Relaxed structures from a DFT study of these cases:
- H2 adsorbed on Cu2O(100) with 5.6 bridging OH per nm² (a model of copper's native oxide), carrying the product of O-H* + CoCp2 → O-Co(C5H5)* + CpH
- the reaction Co(C5H5)* + H2 → CoH* + CpH on Cu2O(100) with 5.6 bridging OH per nm² (a model of copper's native oxide), carrying the product of O-H* + CoCp2 → O-Co(C5H5)* + CpH
- the reaction Co(C5H5)* + H2 → CoH(C5H5)* + H* (with that H on an atom that held the fragment) on Cu2O(100) with 5.6 bridging OH per nm² (a model of copper's native oxide), carrying the product of O-H* + CoCp2 → O-Co(C5H5)* + CpH

They can include metastable forms and reference structures, such as a clean host or a free molecule. Learned potentials proposed many of the starting structures, and made any amorphous part.

A slab (C5CoCu64H22O40, net moment 1 μB), relaxed in r2SCAN+rVV10 with the first 56 atoms held:
132
Lattice="11.9648 0 0 0 11.9648 0 0 0 27.5" pbc="T T F"
H 2.984 0.804 6.008
H 8.967 0.816 6.012
H 5.975 3.802 6.002
H 11.955 3.81 6.005
H 2.991 6.791 6.003
H 8.97 6.787 6
H 5.982 9.79 6.003
H 11.963 9.783 6.015
O 5.976 2.989 6.521
O 11.957 2.994 6.521
O 2.989 5.976 6.522
O 8.971 5.975 6.521
O 5.98 8.975 6.521
O 11.962 8.967 6.53
O 2.984 11.954 6.526
O 8.966 11.963 6.525
Cu 1.565 0.014 7.71
Cu 4.402 0.014 7.711
Cu 7.549 0.019 7.711
Cu 10.384 0.017 7.71
Cu 1.411 3.013 7.706
Cu 4.558 3.011 7.706
Cu 7.394 3.013 7.707
Cu 10.54 3.014 7.707
Cu 1.57 6.001 7.706
Cu 4.406 5.999 7.708
Cu 7.552 5.999 7.706
Cu 10.388 6.001 7.708
Cu 1.416 8.988 7.714
Cu 4.563 8.997 7.706
Cu 7.397 8.995 7.708
Cu 10.542 8.988 7.713
O 5.975 0.001 8.656
O 2.984 2.989 8.651
O 8.967 2.991 8.653
O 5.98 5.982 8.652
O 11.962 5.983 8.652
O 2.992 8.972 8.655
O 8.968 8.971 8.656
O 11.957 11.963 8.655
Cu 2.983 1.487 9.713
Cu 5.978 1.505 9.71
Cu 8.969 1.488 9.714
Cu 11.959 1.503 9.708
Cu 2.985 4.491 9.708
Cu 5.98 4.481 9.716
Cu 8.97 4.493 9.71
Cu 11.96 4.482 9.714
Cu 2.989 7.469 9.715
Cu 5.978 7.486 9.708
Cu 8.969 7.469 9.718
Cu 11.961 7.485 9.71
Cu 2.986 10.476 9.71
Cu 5.977 10.463 9.717
Cu 8.969 10.476 9.71
Cu 11.958 10.46 9.715
O 6.023 2.99 10.788
O 11.922 2.99 10.784
O 3.01 5.978 10.789
O 8.99 5.978 10.795
O -0.001 8.97 10.785
O 5.922 8.97 10.796
O 3.008 11.96 10.791
O 8.98 11.963 10.793
Cu 1.47 2.983 11.822
Cu 4.517 2.979 11.833
Cu 1.501 8.975 11.838
Cu 7.435 8.966 11.843
Cu 10.46 8.968 11.841
Cu 1.516 0.018 11.859
Cu 10.476 0.015 11.867
Cu 7.501 2.99 11.88
Cu 10.459 2.989 11.893
Cu 1.52 5.952 11.859
Cu 4.507 5.986 11.853
Cu 7.501 5.992 11.874
Cu 10.488 5.962 11.869
Cu 4.462 8.967 11.925
Cu 4.502 11.947 11.859
Cu 7.492 11.941 11.875
O 2.99 2.973 12.848
O 0.022 0.05 12.922
O 0.032 5.932 12.929
O 5.995 6.006 12.93
O 8.95 8.967 12.883
O 5.99 11.923 12.938
O 8.977 2.992 12.977
O 2.946 8.969 12.973
Cu 3.066 1.425 13.822
Cu 3.091 4.525 13.813
Cu 11.941 7.527 13.848
Cu 11.943 10.422 13.843
Cu 9.01 10.536 13.842
Cu 9.006 1.406 13.9
Cu 0.061 1.598 13.901
Cu 6.031 1.55 13.855
Cu 0.067 4.381 13.904
Cu 6.03 4.415 13.852
Cu 9.022 4.576 13.904
Cu 9.029 7.405 13.85
Cu 6.064 7.566 13.893
Cu 6.055 10.359 13.898
Cu 2.914 7.462 14.03
Cu 2.923 10.478 14.024
O 11.753 8.979 14.907
O 3.148 0.052 15.045
O 6.022 2.984 15.023
O 3.167 5.906 15.023
O 0.064 2.988 15.117
O 9.023 6.01 15.067
O 6.077 8.959 15.11
O 8.986 11.933 15.057
H 4.045 0.044 15.406
H 4.049 5.926 15.417
H 6.834 2.984 15.544
H 0.894 2.983 15.611
H 9.845 6.022 15.574
H 6.919 8.963 15.582
H 9.796 11.915 15.582
Co 1.376 8.863 15.762
H 9.826 9.083 16.444
H 4.065 8.322 16.649
C 3.062 8.531 16.994
H 9.331 9.145 17.002
H 3.063 10.769 17.099
H 2.128 6.509 17.188
C 2.542 9.838 17.244
C 2.048 7.577 17.308
C 1.195 9.705 17.631
C 0.887 8.292 17.664
H 11.888 7.866 17.9
H 0.512 10.509 17.854

A slab (C5CoCu64H22O40, net moment 1 μB), relaxed in r2SCAN+rVV10 with the first 56 atoms held:
132
Lattice="11.9648 0 0 0 11.9648 0 0 0 27.5" pbc="T T F"
H 2.984 0.804 6.008
H 8.967 0.816 6.012
H 5.975 3.802 6.002
H 11.955 3.81 6.005
H 2.991 6.791 6.003
H 8.97 6.787 6
H 5.982 9.79 6.003
H 11.963 9.783 6.015
O 5.976 2.989 6.521
O 11.957 2.994 6.521
O 2.989 5.976 6.522
O 8.971 5.975 6.521
O 5.98 8.975 6.521
O 11.962 8.967 6.53
O 2.984 11.954 6.526
O 8.966 11.963 6.525
Cu 1.565 0.014 7.71
Cu 4.402 0.014 7.711
Cu 7.549 0.019 7.711
Cu 10.384 0.017 7.71
Cu 1.411 3.013 7.706
Cu 4.558 3.011 7.706
Cu 7.394 3.013 7.707
Cu 10.54 3.014 7.707
Cu 1.57 6.001 7.706
Cu 4.406 5.999 7.708
Cu 7.552 5.999 7.706
Cu 10.388 6.001 7.708
Cu 1.416 8.988 7.714
Cu 4.563 8.997 7.706
Cu 7.397 8.995 7.708
Cu 10.542 8.988 7.713
O 5.975 0.001 8.656
O 2.984 2.989 8.651
O 8.967 2.991 8.653
O 5.98 5.982 8.652
O 11.962 5.983 8.652
O 2.992 8.972 8.655
O 8.968 8.971 8.656
O 11.957 11.963 8.655
Cu 2.983 1.487 9.713
Cu 5.978 1.505 9.71
Cu 8.969 1.488 9.714
Cu 11.959 1.503 9.708
Cu 2.985 4.491 9.708
Cu 5.98 4.481 9.716
Cu 8.97 4.493 9.71
Cu 11.96 4.482 9.714
Cu 2.989 7.469 9.715
Cu 5.978 7.486 9.708
Cu 8.969 7.469 9.718
Cu 11.961 7.485 9.71
Cu 2.986 10.476 9.71
Cu 5.977 10.463 9.717
Cu 8.969 10.476 9.71
Cu 11.958 10.46 9.715
O 6.032 2.99 10.787
O 11.923 2.99 10.784
O 3.008 5.978 10.789
O 8.991 5.978 10.795
O 5.925 8.97 10.796
O 11.961 8.97 10.785
O 3 11.961 10.791
O 8.977 11.962 10.793
Cu 1.475 2.984 11.818
Cu 4.524 2.979 11.83
Cu 1.499 8.974 11.837
Cu 7.434 8.964 11.848
Cu 10.46 8.967 11.845
Cu 1.507 0.018 11.859
Cu 10.471 0.015 11.87
Cu 7.508 2.987 11.883
Cu 10.464 2.986 11.898
Cu 1.518 5.954 11.859
Cu 4.507 5.985 11.851
Cu 7.503 5.991 11.874
Cu 10.487 5.96 11.868
Cu 4.462 8.967 11.922
Cu 4.496 11.947 11.856
Cu 7.489 11.94 11.873
O 2.996 2.974 12.843
O 0.015 0.053 12.925
O 0.029 5.933 12.929
O 5.996 6.004 12.928
O 8.949 8.962 12.889
O 5.985 11.922 12.933
O 8.983 2.985 12.983
O 2.946 8.968 12.97
Cu 3.058 1.425 13.818
Cu 6.025 4.414 13.85
Cu 3.092 4.525 13.81
Cu 11.948 7.529 13.848
Cu 11.948 10.424 13.846
Cu 8.986 1.396 13.901
Cu 6.024 1.549 13.852
Cu 0.097 1.606 13.893
Cu 0.094 4.383 13.903
Cu 9.025 4.571 13.904
Cu 9.035 7.406 13.863
Cu 6.04 7.566 13.889
Cu 6.029 10.357 13.892
Cu 9.004 10.52 13.861
Cu 2.92 7.46 14.026
Cu 2.91 10.475 14.025
O 11.764 8.979 14.907
O 3.124 0.053 15.043
O 6.012 2.982 15.02
O 3.164 5.904 15.022
O 0.13 2.992 15.119
O 9.036 6.004 15.07
O 6.031 8.959 15.106
O 8.955 11.925 15.061
H 4.017 0.046 15.415
H 4.043 5.921 15.422
H 6.825 2.981 15.542
H 0.98 2.991 15.579
H 9.863 6.012 15.568
H 6.865 8.965 15.593
H 9.751 11.927 15.607
Co 1.388 8.879 15.758
H 4.057 8.241 16.649
H 11.147 1.236 16.775
C 3.062 8.486 16.992
H 3.152 10.722 17.102
H 2.051 6.502 17.18
C 2.593 9.812 17.242
H 11.006 0.742 17.316
C 2.012 7.572 17.3
C 1.242 9.733 17.627
C 0.877 8.334 17.654
H 0.591 10.564 17.847
H 11.861 7.946 17.883

A slab (C5CoCu64H20O40, net moment 3 μB), relaxed in r2SCAN+rVV10 with the first 56 atoms held:
130
Lattice="11.9648 0 0 0 11.9648 0 0 0 27.5" pbc="T T F"
H 2.984 0.804 6.008
H 8.967 0.816 6.012
H 5.975 3.802 6.002
H 11.955 3.81 6.005
H 2.991 6.791 6.003
H 8.97 6.787 6
H -0.001 9.783 6.015
H 5.982 9.79 6.003
O 5.976 2.989 6.521
O 11.957 2.994 6.521
O 2.989 5.976 6.522
O 8.971 5.975 6.521
O 5.98 8.975 6.521
O 11.962 8.967 6.53
O 2.984 11.954 6.526
O 8.966 11.963 6.525
Cu 1.565 0.014 7.71
Cu 4.402 0.014 7.711
Cu 7.549 0.019 7.712
Cu 10.384 0.017 7.71
Cu 1.411 3.013 7.706
Cu 4.558 3.011 7.706
Cu 7.394 3.013 7.707
Cu 10.54 3.014 7.707
Cu 1.57 6.001 7.706
Cu 4.406 5.999 7.708
Cu 7.552 5.999 7.706
Cu 10.388 6.001 7.708
Cu 1.416 8.988 7.714
Cu 4.563 8.997 7.706
Cu 7.397 8.995 7.708
Cu 10.542 8.988 7.713
O 5.975 0.001 8.656
O 2.984 2.988 8.651
O 8.967 2.99 8.653
O 5.98 5.982 8.652
O 11.962 5.983 8.652
O 2.992 8.972 8.655
O 8.968 8.971 8.656
O 11.957 11.963 8.655
Cu 2.983 1.487 9.714
Cu 5.978 1.505 9.71
Cu 8.969 1.488 9.714
Cu 11.958 1.503 9.708
Cu 2.985 4.491 9.708
Cu 5.98 4.481 9.716
Cu 8.97 4.493 9.71
Cu 11.96 4.482 9.714
Cu 2.989 7.469 9.715
Cu 5.978 7.486 9.708
Cu 8.969 7.469 9.718
Cu 11.961 7.485 9.71
Cu 2.986 10.476 9.71
Cu 5.977 10.464 9.718
Cu 8.969 10.476 9.71
Cu 11.958 10.46 9.715
O 6.027 2.99 10.787
O 11.913 2.99 10.784
O 3 5.978 10.79
O 8.981 5.977 10.795
O 0.002 8.97 10.788
O 5.941 8.971 10.793
O 3 11.96 10.793
O 8.977 11.962 10.793
Cu 1.463 2.988 11.819
Cu 4.518 2.987 11.827
Cu 10.464 8.968 11.848
Cu 1.505 0.015 11.857
Cu 10.472 0.008 11.868
Cu 7.5 2.985 11.886
Cu 10.451 2.987 11.896
Cu 1.511 5.963 11.865
Cu 4.494 5.985 11.86
Cu 7.494 5.989 11.875
Cu 10.476 5.965 11.87
Cu 1.496 8.965 11.856
Cu 4.473 8.969 11.905
Cu 7.444 8.967 11.85
Cu 7.49 11.943 11.876
Cu 4.498 11.95 11.855
O 2.989 2.984 12.837
O 0.015 0.036 12.926
O 0.017 5.945 12.93
O 5.988 5.998 12.931
O 8.955 8.965 12.895
O 5.985 11.93 12.934
O 8.973 2.983 12.986
O 2.968 8.96 12.962
Cu 3.038 1.434 13.809
Cu 3.045 4.523 13.824
Cu 9.009 1.395 13.906
Cu 0.042 1.593 13.894
Cu 6.012 1.553 13.859
Cu 0.046 4.388 13.897
Cu 6.01 4.413 13.859
Cu 9.005 4.572 13.905
Cu 9.008 7.407 13.867
Cu 11.956 7.539 13.851
Cu 6.013 7.561 13.892
Cu 6.017 10.366 13.893
Cu 11.943 10.419 13.867
Cu 9.014 10.523 13.867
Cu 2.949 7.417 13.974
Cu 2.927 10.482 13.991
O 11.825 8.974 14.939
O 3.07 0.053 15.024
O 5.989 2.982 15.031
O 3.067 5.898 15.043
O 0.035 2.989 15.104
O 8.994 6.004 15.072
O 5.993 8.964 15.099
O 9.001 11.927 15.071
H 3.933 0.055 15.458
H 3.915 5.892 15.506
H 0.859 2.987 15.607
H 6.797 2.983 15.56
H 9.813 6.016 15.584
H 6.815 8.964 15.606
H 9.819 11.915 15.585
Co 1.499 9.059 15.763
H 3.999 8.036 16.697
C 3.06 8.414 17.073
H 3.453 10.614 17.182
H 1.803 6.592 17.337
C 2.774 9.79 17.324
C 1.914 7.659 17.446
C 1.456 9.877 17.838
C 0.936 8.561 17.925
H 0.94 10.787 18.105
H 11.896 8.301 18.222

A slab (C5CoCu64H22O40, net moment 1 μB), relaxed in r2SCAN+rVV10 with the first 56 atoms held:
132
Lattice="11.9648 0 0 0 11.9648 0 0 0 27.5" pbc="T T F"
H 2.984 0.804 6.008
H 8.967 0.816 6.012
H 5.975 3.802 6.002
H 11.955 3.81 6.005
H 2.991 6.791 6.003
H 8.97 6.787 6
H -0.001 9.783 6.015
H 5.982 9.79 6.003
O 5.976 2.989 6.521
O 11.957 2.994 6.521
O 2.989 5.976 6.522
O 8.971 5.975 6.521
O 5.98 8.975 6.521
O 11.962 8.967 6.53
O 2.984 11.954 6.526
O 8.966 11.963 6.525
Cu 1.565 0.014 7.71
Cu 4.402 0.014 7.711
Cu 7.549 0.019 7.712
Cu 10.384 0.017 7.71
Cu 1.411 3.013 7.706
Cu 4.558 3.011 7.706
Cu 7.394 3.013 7.707
Cu 10.54 3.014 7.707
Cu 1.57 6.001 7.706
Cu 4.406 5.999 7.708
Cu 7.552 5.999 7.706
Cu 10.388 6.001 7.708
Cu 1.416 8.988 7.714
Cu 4.563 8.997 7.706
Cu 7.397 8.995 7.708
Cu 10.542 8.988 7.713
O 5.975 0.001 8.656
O 2.984 2.988 8.651
O 8.967 2.99 8.653
O 5.98 5.982 8.652
O 11.962 5.983 8.652
O 2.992 8.972 8.655
O 8.968 8.971 8.656
O 11.957 11.963 8.655
Cu 2.983 1.487 9.714
Cu 5.978 1.505 9.71
Cu 8.969 1.488 9.714
Cu 11.958 1.503 9.708
Cu 2.985 4.491 9.708
Cu 5.98 4.481 9.716
Cu 8.97 4.493 9.71
Cu 11.96 4.482 9.714
Cu 2.989 7.469 9.715
Cu 5.978 7.486 9.708
Cu 8.969 7.469 9.718
Cu 11.961 7.485 9.71
Cu 2.986 10.476 9.71
Cu 5.977 10.464 9.718
Cu 8.969 10.476 9.71
Cu 11.958 10.46 9.715
O 5.995 2.99 10.792
O 11.948 2.993 10.787
O 2.936 5.976 10.797
O 9.049 5.977 10.797
O 0.013 8.97 10.784
O 5.97 8.97 10.781
O 3.003 11.962 10.79
O 8.944 11.961 10.79
Cu 1.484 2.972 11.849
Cu 4.466 5.959 11.826
Cu 7.532 5.958 11.836
Cu 7.468 8.942 11.838
Cu 1.495 11.947 11.839
Cu 10.458 11.942 11.834
Cu 4.498 2.969 11.859
Cu 7.486 2.954 11.871
Cu 10.469 2.956 11.88
Cu 1.475 6.004 11.928
Cu 10.53 5.992 11.902
Cu 1.506 8.986 11.867
Cu 4.493 8.967 11.867
Cu 10.506 8.991 11.891
Cu 7.464 11.948 11.884
Cu 4.479 11.951 11.886
O 2.989 2.947 12.907
O 6 5.948 12.851
O 8.964 8.934 12.894
O 3.01 8.958 12.94
O 11.96 11.908 12.881
O 8.975 2.919 12.951
O 0.012 6.059 13.048
O 5.97 11.943 12.96
Cu 0.025 1.526 13.817
Cu 0.045 4.405 13.85
Cu 6.029 4.394 13.832
Cu 3.038 4.523 13.846
Cu 6.004 7.505 13.826
Cu 11.939 7.826 13.757
Cu 0.129 10.253 13.826
Cu 9.049 1.346 13.905
Cu 2.949 1.382 13.872
Cu 6.004 1.561 13.886
Cu 9.033 4.516 13.853
Cu 3.109 7.366 13.855
Cu 9.096 7.395 13.878
Cu 6.009 10.352 13.876
Cu 2.962 10.528 13.899
Cu 8.942 10.492 13.86
H 0.769 8.966 14.621
O 0.047 2.953 15
O 6.003 3 15.047
O 3.101 5.938 15.038
O 9.095 5.947 15.028
O 5.996 8.907 15.032
O 2.875 11.949 15.089
O 9.045 11.881 15.056
H 0.877 2.942 15.493
H 3.946 5.899 15.505
H 9.945 5.897 15.482
H 6.819 8.907 15.538
H 9.93 11.725 15.461
H 6.823 2.995 15.555
H 3.677 11.956 15.627
O 11.502 10.936 15.761
H 0.171 6.246 15.996
Co 11.868 9.094 16.009
H 0.216 11.461 16.2
C 0.119 7.13 16.619
H 2.283 7.695 16.735
H 9.908 7.354 17.114
C 1.269 7.883 17.051
C 10.927 7.69 17.232
C 0.815 8.924 17.875
C 11.349 8.825 17.973
H 1.425 9.698 18.316
H 10.704 9.51 18.502

A slab (C5CoCu64H22O40, net moment 1 μB), relaxed in r2SCAN+rVV10 with the first 56 atoms held:
132
Lattice="11.9648 0 0 0 11.9648 0 0 0 27.5" pbc="T T F"
H 2.984 0.804 6.008
H 8.967 0.816 6.012
H 5.975 3.802 6.002
H 11.955 3.81 6.005
H 2.991 6.791 6.003
H 8.97 6.787 6
H 5.982 9.79 6.003
H 11.963 9.783 6.015
O 5.976 2.989 6.521
O 11.957 2.994 6.521
O 2.989 5.976 6.522
O 8.971 5.975 6.521
O 5.98 8.975 6.521
O 11.962 8.967 6.53
O 2.984 11.954 6.526
O 8.966 11.963 6.525
Cu 1.565 0.014 7.71
Cu 4.402 0.014 7.711
Cu 7.549 0.019 7.711
Cu 10.384 0.017 7.71
Cu 1.411 3.013 7.706
Cu 4.558 3.011 7.706
Cu 7.394 3.013 7.707
Cu 10.54 3.014 7.707
Cu 1.57 6.001 7.706
Cu 4.406 5.999 7.708
Cu 7.552 5.999 7.706
Cu 10.388 6.001 7.708
Cu 1.416 8.988 7.714
Cu 4.563 8.997 7.706
Cu 7.397 8.995 7.708
Cu 10.542 8.988 7.713
O 5.975 0.001 8.656
O 2.984 2.989 8.651
O 8.967 2.991 8.653
O 5.98 5.982 8.652
O 11.962 5.983 8.652
O 2.992 8.972 8.655
O 8.968 8.971 8.656
O 11.957 11.963 8.655
Cu 2.983 1.487 9.713
Cu 5.978 1.505 9.71
Cu 8.969 1.488 9.714
Cu 11.959 1.503 9.708
Cu 2.985 4.491 9.708
Cu 5.98 4.481 9.716
Cu 8.97 4.493 9.71
Cu 11.96 4.482 9.714
Cu 2.989 7.469 9.715
Cu 5.978 7.486 9.708
Cu 8.969 7.469 9.718
Cu 11.961 7.485 9.71
Cu 2.986 10.476 9.71
Cu 5.977 10.463 9.717
Cu 8.969 10.476 9.71
Cu 11.958 10.46 9.715
O 6.054 2.99 10.784
O 11.887 2.99 10.781
O 2.995 5.978 10.791
O 8.981 5.978 10.796
O 0.024 8.97 10.789
O 5.938 8.97 10.795
O 2.994 11.96 10.791
O 8.975 11.963 10.793
Cu 1.447 2.987 11.795
Cu 4.533 2.983 11.804
Cu 1.528 8.968 11.847
Cu 7.448 8.967 11.846
Cu 1.497 0.005 11.855
Cu 7.513 2.986 11.9
Cu 10.439 2.988 11.909
Cu 1.501 5.964 11.858
Cu 4.494 5.986 11.855
Cu 7.491 5.992 11.874
Cu 10.473 5.978 11.876
Cu 4.483 8.964 11.928
Cu 10.49 8.967 11.853
Cu 4.49 11.948 11.858
Cu 7.489 11.942 11.876
Cu 10.469 11.961 11.869
O 2.989 2.981 12.785
O 0.009 0.018 12.929
O 0.014 5.96 12.936
O 5.985 6.002 12.929
O 8.967 8.967 12.881
O 5.982 11.928 12.931
O 8.973 2.988 13.016
O 2.978 8.961 12.987
Cu 2.997 1.45 13.784
Cu 6 4.403 13.839
Cu 3.041 4.507 13.788
Cu 9.017 1.389 13.917
Cu 6 1.546 13.859
Cu 0.043 1.584 13.883
Cu 0.048 4.393 13.888
Cu 8.996 4.585 13.919
Cu 9.006 7.418 13.865
Cu 0.054 7.54 13.883
Cu 6.027 7.574 13.879
Cu 0.049 10.397 13.869
Cu 6.022 10.37 13.898
Cu 9.026 10.517 13.863
Cu 2.937 7.435 14.023
Cu 2.909 10.488 14.016
O 2.993 0.092 15.019
O 5.967 2.98 15.023
O 3.067 5.864 15.02
O 11.926 8.975 14.974
O 0.041 2.987 15.086
O 8.976 6.025 15.08
O 6.019 8.966 15.102
O 9.02 11.913 15.074
H 3.831 0.129 15.497
H 3.911 5.839 15.488
H 0.869 2.983 15.583
H 6.77 2.985 15.558
H 9.79 6.036 15.599
H 6.851 8.965 15.593
H 9.844 11.901 15.577
Co 1.593 8.906 15.753
H 6.254 5.906 16.405
H 4.084 7.734 16.67
H 3.881 10.356 16.794
C 3.194 8.254 16.986
H 5.885 5.855 17.053
C 3.086 9.677 17.053
H 1.728 6.638 17.449
C 1.969 7.688 17.419
C 1.791 10.011 17.498
H 1.392 11.004 17.625
C 1.085 8.769 17.693
H 0.047 8.677 17.979

A slab (C5CoCu64H22O40, net moment 1 μB), relaxed in r2SCAN+rVV10 with the first 56 atoms held:
132
Lattice="11.9648 0 0 0 11.9648 0 0 0 27.5" pbc="T T F"
H 2.984 0.804 6.008
H 8.967 0.816 6.012
H 5.975 3.802 6.002
H 11.955 3.81 6.005
H 2.991 6.791 6.003
H 8.97 6.787 6
H 5.982 9.79 6.003
H 11.963 9.783 6.015
O 5.976 2.989 6.521
O 11.957 2.994 6.521
O 2.989 5.976 6.522
O 8.971 5.975 6.521
O 5.98 8.975 6.521
O 11.962 8.967 6.53
O 2.984 11.954 6.526
O 8.966 11.963 6.525
Cu 1.565 0.014 7.71
Cu 4.402 0.014 7.711
Cu 7.549 0.019 7.711
Cu 10.384 0.017 7.71
Cu 1.411 3.013 7.706
Cu 4.558 3.011 7.706
Cu 7.394 3.013 7.707
Cu 10.54 3.014 7.707
Cu 1.57 6.001 7.706
Cu 4.406 5.999 7.708
Cu 7.552 5.999 7.706
Cu 10.388 6.001 7.708
Cu 1.416 8.988 7.714
Cu 4.563 8.997 7.706
Cu 7.397 8.995 7.708
Cu 10.542 8.988 7.713
O 5.975 0.001 8.656
O 2.984 2.989 8.651
O 8.967 2.991 8.653
O 5.98 5.982 8.652
O 11.962 5.983 8.652
O 2.992 8.972 8.655
O 8.968 8.971 8.656
O 11.957 11.963 8.655
Cu 2.983 1.487 9.713
Cu 5.978 1.505 9.71
Cu 8.969 1.488 9.714
Cu 11.959 1.503 9.708
Cu 2.985 4.491 9.708
Cu 5.98 4.481 9.716
Cu 8.97 4.493 9.71
Cu 11.96 4.482 9.714
Cu 2.989 7.469 9.715
Cu 5.978 7.486 9.708
Cu 8.969 7.469 9.718
Cu 11.961 7.485 9.71
Cu 2.986 10.476 9.71
Cu 5.977 10.463 9.717
Cu 8.969 10.476 9.71
Cu 11.958 10.46 9.715
O 6.024 2.99 10.788
O 11.921 2.99 10.784
O 3.01 5.978 10.789
O 8.991 5.978 10.795
O 5.922 8.97 10.796
O 11.957 8.97 10.785
O 3.012 11.961 10.79
O 8.982 11.962 10.793
Cu 1.47 2.986 11.821
Cu 4.517 2.982 11.833
Cu 1.497 8.971 11.834
Cu 7.431 8.966 11.847
Cu 10.455 8.968 11.844
Cu 1.519 0.022 11.856
Cu 10.48 0.017 11.864
Cu 7.501 2.985 11.881
Cu 10.458 2.986 11.894
Cu 1.52 5.953 11.86
Cu 4.507 5.984 11.853
Cu 7.503 5.99 11.873
Cu 10.488 5.959 11.869
Cu 4.459 8.966 11.922
Cu 4.507 11.949 11.857
Cu 7.496 11.941 11.877
O 2.99 2.979 12.849
O 0.026 0.056 12.919
O 0.032 5.93 12.929
O 5.997 6.002 12.929
O 8.944 8.966 12.889
O 5.993 11.923 12.938
O 8.976 2.983 12.98
O 2.943 8.966 12.968
Cu 3.063 1.428 13.819
Cu 3.092 4.529 13.817
Cu 11.94 7.528 13.844
Cu 11.947 10.426 13.837
Cu 9.02 1.396 13.901
Cu 6.033 1.549 13.857
Cu 0.067 1.601 13.901
Cu 0.07 4.38 13.906
Cu 6.032 4.413 13.853
Cu 9.022 4.571 13.9
Cu 9.033 7.409 13.86
Cu 6.044 7.564 13.89
Cu 6.037 10.358 13.895
Cu 9.028 10.525 13.859
Cu 2.919 7.461 14.027
Cu 2.911 10.473 14.024
O 11.747 8.982 14.897
O 3.137 0.051 15.038
O 6.024 2.982 15.025
O 3.169 5.909 15.028
O 0.07 2.989 15.12
O 9.034 6.005 15.065
O 6.038 8.958 15.107
O 9.029 11.927 15.066
H 4.032 0.041 15.405
H 4.051 5.927 15.422
H 6.837 2.983 15.546
H 0.9 2.984 15.613
H 9.861 6.011 15.563
H 6.873 8.962 15.593
H 9.855 11.916 15.566
Co 1.368 8.888 15.754
H 4.048 8.324 16.654
C 3.044 8.539 16.995
H 3.063 10.777 17.111
H 2.094 6.524 17.174
C 2.533 9.85 17.247
C 2.022 7.592 17.296
C 0.863 8.318 17.647
C 1.184 9.727 17.627
H 11.858 7.899 17.871
H 0.506 10.536 17.853
H 3.125 8.789 20.249
H 2.428 8.695 20.485

A slab (C5CoCu64H20O40, net moment 3 μB), relaxed in r2SCAN+rVV10 with the first 56 atoms held:
130
Lattice="11.9648 0 0 0 11.9648 0 0 0 27.5" pbc="T T F"
H 2.984 0.804 6.008
H 8.967 0.816 6.012
H 5.975 3.802 6.002
H 11.955 3.81 6.005
H 2.991 6.791 6.003
H 8.97 6.787 6
H -0.001 9.783 6.015
H 5.982 9.79 6.003
O 5.976 2.989 6.521
O 11.957 2.994 6.521
O 2.989 5.976 6.522
O 8.971 5.975 6.521
O 5.98 8.975 6.521
O 11.962 8.967 6.53
O 2.984 11.954 6.526
O 8.966 11.963 6.525
Cu 1.565 0.014 7.71
Cu 4.402 0.014 7.711
Cu 7.549 0.019 7.712
Cu 10.384 0.017 7.71
Cu 1.411 3.013 7.706
Cu 4.558 3.011 7.706
Cu 7.394 3.013 7.707
Cu 10.54 3.014 7.707
Cu 1.57 6.001 7.706
Cu 4.406 5.999 7.708
Cu 7.552 5.999 7.706
Cu 10.388 6.001 7.708
Cu 1.416 8.988 7.714
Cu 4.563 8.997 7.706
Cu 7.397 8.995 7.708
Cu 10.542 8.988 7.713
O 5.975 0.001 8.656
O 2.984 2.988 8.651
O 8.967 2.99 8.653
O 5.98 5.982 8.652
O 11.962 5.983 8.652
O 2.992 8.972 8.655
O 8.968 8.971 8.656
O 11.957 11.963 8.655
Cu 2.983 1.487 9.714
Cu 5.978 1.505 9.71
Cu 8.969 1.488 9.714
Cu 11.958 1.503 9.708
Cu 2.985 4.491 9.708
Cu 5.98 4.481 9.716
Cu 8.97 4.493 9.71
Cu 11.96 4.482 9.714
Cu 2.989 7.469 9.715
Cu 5.978 7.486 9.708
Cu 8.969 7.469 9.718
Cu 11.961 7.485 9.71
Cu 2.986 10.476 9.71
Cu 5.977 10.464 9.718
Cu 8.969 10.476 9.71
Cu 11.958 10.46 9.715
O 6.021 2.99 10.788
O 11.922 2.99 10.784
O 3.004 5.978 10.79
O 8.981 5.977 10.795
O 5.93 8.971 10.794
O 11.962 8.97 10.787
O 3.003 11.96 10.791
O 8.984 11.962 10.792
Cu 1.468 2.981 11.825
Cu 4.515 2.981 11.833
Cu 7.436 8.968 11.848
Cu 10.456 8.968 11.842
Cu 1.517 0.01 11.868
Cu 10.479 0.011 11.868
Cu 7.499 2.987 11.882
Cu 10.457 2.986 11.893
Cu 1.511 5.952 11.857
Cu 4.501 5.985 11.853
Cu 7.492 5.993 11.875
Cu 10.478 5.96 11.867
Cu 1.488 8.974 11.859
Cu 4.462 8.965 11.907
Cu 4.497 11.95 11.861
Cu 7.497 11.947 11.872
O 0.02 0.036 12.928
O 2.989 2.976 12.851
O 0.022 5.93 12.925
O 5.987 6.006 12.933
O 8.947 8.968 12.89
O 5.993 11.938 12.93
O 8.975 2.988 12.979
O 2.956 8.974 12.967
Cu 3.073 1.436 13.838
Cu 3.059 4.532 13.812
Cu 11.929 10.404 13.84
Cu 9.004 1.4 13.9
Cu 0.051 1.587 13.902
Cu 6.02 1.559 13.858
Cu 0.049 4.377 13.898
Cu 6.022 4.419 13.859
Cu 9.007 4.574 13.903
Cu 9.011 7.411 13.864
Cu 11.915 7.516 13.858
Cu 6.026 7.571 13.892
Cu 6.019 10.374 13.891
Cu 9.004 10.529 13.861
Cu 2.927 7.453 13.996
Cu 2.973 10.52 13.972
O 11.762 8.967 14.919
O 6.004 2.989 15.031
O 3.111 5.919 15.022
O 3.122 0.059 15.055
O 0.042 2.984 15.11
O 8.996 6.007 15.068
O 6.005 8.972 15.099
O 8.989 11.932 15.066
H 3.988 5.93 15.43
H 3.984 0.058 15.492
H 0.867 2.987 15.613
H 6.813 2.989 15.557
H 9.813 6.019 15.584
H 6.829 8.973 15.602
H 9.806 11.919 15.581
Co 1.42 8.835 15.763
H 3.993 9.661 16.676
C 3.023 9.381 17.061
H 3.195 7.15 17.235
H 1.942 11.32 17.263
C 2.606 8.044 17.352
C 1.952 10.251 17.406
C 1.284 8.101 17.862
C 0.892 9.462 17.906
H 0.683 7.254 18.158
H 11.881 9.827 18.193
